DFT results

Co2ThB2 (I4/mmm, no. 139) by DFT (r2SCAN) → modulus of elasticity in shear 112 GPa, elastic modulus (E) 278 GPa
LuLiS2(0001) surface (R-3m, no. 166), against: Si by band alignment (HSE06, as a correction to r2SCAN+rVV10) → HSE06 conduction band offset relative to silicon 2.29 eV, HSE06 valence band offset E_v(Si) − E_v(material) -0.49 eV, HSE06 limiting injection barrier from Si -0.49 eV
Mg3Rh2Cd3 (R3m) by DFT (r2SCAN) → mass density 7.39 g/cm³, formation energy ΔE_cp relative to the most competing phases 65 meV/atom, E_coh 2.66 eV/atom, total density of states (TDOS) at E_F 0.44 per eV per atom
Tl2MgC2O6 (R-3m, no. 166) by hybrid DFT (HSE06) → computed direct band gap 4.78 eV, computed fundamental gap including spin–orbit effects 4.51 eV
Mo3Si4 (I4/mmm, no. 139), phosphorus interstitial (P_i) by DFT (r2SCAN) (remark: with the framework broken) → binding energy (BE) of one additional P atom -3.72 eV
Zr4CuS8(100) surface (F-43m, no. 216) by DFT (r2SCAN) → E_surf 0.49 J/m2
Sn2Rh (Cmce, no. 64) by r2SCAN+rVV10 → modulus of elasticity in shear 54 GPa, elastic modulus (E) 141 GPa
PdAsSe(100) surface (P2_13, no. 198) by DFT (r2SCAN) → C adsorption energy (r2SCAN) 4.549 eV, ΔE_CH3* (r2SCAN) 0.44 eV, r2SCAN adsorption energy of C relative to that of CH3 4.11 eV